crystal	space group	case	theory	remark	surface energy σ [J m-2]
trigonal K2CuCoH6(11-20) surface	P-3m1	11.1 Å slab	hybrid DFT (HSE06)	-	0.4
LaCuGa	P-62m	(10-10) surface, 18.2 Å film	hybrid DFT (HSE06)	doubtful: it includes the strain energy of another functional's geometry	1.0
SrPd4Bi2	P42/mnm	(001) surface, 10.9 Å film	r2SCAN+SOC	doubtful: it includes the strain energy of another functional's geometry	0.9
hexagonal Sc3RuGa2Al3(10-10) surface	P-62m	22.9 Å slab	DFT (r2SCAN)	-	1.7
monoclinic MgRuO4(001) surface	P2/c	12.6 Å slab	DFT (PBEsol)	-	1.2
tetragonal HfO2(101) surface	P42/nmc	14.6 Å slab	hybrid DFT (HSE06)	-	1.2
tetragonal FeCo2Ni(110) surface	P4mm	7.0 Å slab	DFT (r2SCAN)	doubtful: it includes the strain energy of another functional's geometry	2.5
rhombohedral KNbO3(11-20) surface	R-3	10.9 Å slab	MACE-MPA-0 (machine-learned potential)	-	0.3
orthorhombic TiSnSb(010) surface	Fddd	12.1 Å slab	DFT (PBEsol)	-	1.1
Mg2RhSi	P63/mmc	(10-10) surface, 7.2 Å film	DFT (r2SCAN)	-	1.7
cubic IrPdCuGa(110) surface	F-43m	8.4 Å slab	DFT (PBEsol)	-	1.9
tetragonal ZrTi4Co(110) surface	P4/mmm	6.3 Å slab	DFT (PBEsol)	-	1.9